| crystal | symmetry | case | functional | remark | average rate of phonon scattering by defects at 2 THz [ns⁻¹] | average rate of phonon scattering by defects at 3 THz [ns⁻¹] | average rate of phonon scattering by defects at 4 THz [ns⁻¹] | average rate of phonon scattering by defects at 6 THz [ns⁻¹] | average rate of phonon scattering by defects at 8 THz [ns⁻¹] | average rate of phonon scattering by defects at 12 THz [ns⁻¹] |
|---|---|---|---|---|---|---|---|---|---|---|
| alpha-Al2O3 | #167 | aluminum-site scandium, defect charge -1, spin moment 1 μB, 1×10²⁰ defects per cm³, phonon-electron scattering not included | HSE06 (partly with r2SCAN force constants) + T-matrix and Boltzmann transport | the same calculation in r2SCAN missed its lab check on dopants that give free carriers; the defect's scattering is probably a little low; leaves out scattering by the defect's spin or reorientation | 1.0 | 6.2 | 29 | 190 | 130 | 140 |